Simulation summary

Within ωB97M-V/C-PCM//B3LYP-D4, the aqueous cleavage of the Si-Ge bond of SiH2-Ge on an edge of a ten-atom cage cut from silicon and capped with H, as on a (100) face, with Si elsewhere (a cluster model of SiGe) by F⁻ (3 further explicit waters, etchant at 1 mol/L, associative path) (remark: this method missed its lab check) is found to have a G(reactant complex) − G(separated reactants) at 25 °C of 41.8 kJ/mol, a G_rel of the 1st TS (forming Si–F bond, 25 °C, zero at separated reactants) of 49.5 kJ/mol, a Gibbs energy change from the separated reactants to the first intermediate (adduct) at 25 °C of 34.0 kJ/mol, a second-intermediate free energy referenced to the free reactants (bond broken, entering group bonded to the centre, 25 °C) of 40.8 kJ/mol, a ΔG‡ of TS3 for Si–O formation with H transfer at 25 °C, measured from the separated reactants of 77.5 kJ/mol and a ΔG_PC relative to isolated reactants (T = 25 °C) of -6.4 kJ/mol.